Simulation summary

- In2Al2PAs3 (space group #115), substitutional tin impurity at the phosphorus site, 1/4 substitution: PBEsol (remark: doubtful: the k-mesh, or the interpolation on it, may be too coarse) M_tot per cell 0.247 μB, max. atomic spin moment m_s 0.050 μB
- FeCoNi3 (0 1 0) (space group #63), 17.3 Å thick: r²SCAN vacuum work function 4.6 eV